Calculated properties

At the r2SCAN level, HgS$_{3}$Zn$_{2}$ (#160) shows a computed band gap of 1.12 eV.
At the SevenNet-0 (machine-learned potential) level, ordered MgHf$_{0.5}$Ti$_{0.5}$O$_{3}$ (#146) (under uniaxial strain of -1.5% in the [0001] direction) shows a volume of 11.0 Å³/atom.
At the PBEsol level, L12 NiPt$_{3}$ (#221) shows a formation energy of -0.06 eV/atom.
According to PBEsol, AsBiCaO$_{6}$ (#149) has a volume of 13.2 Å³/atom.
At the MACE-MPA-0 (machine-learned potential) level, CuPtTi$_{4}$ (#65) shows a highest zone-centre vibration of the computed cell of 316.6 cm⁻¹.
According to PET-OMat-S (machine-learned potential), As$_{2}$LaNiTi (#119) (remark: without LO-TO splitting) has a highest zone-center phonon frequency of 302 cm-1.
According to r2SCAN, In3AlAs4 (R3m) (+2.4% uniaxial strain along [11-20]) has a lowest optical phonon at the zone centre (negative if imaginary) of 37.86 cm⁻¹.
At the PBEsol level, AsCa$_{4}$F$_{2}$P (#25) shows a volume of 21.3 Å³/atom.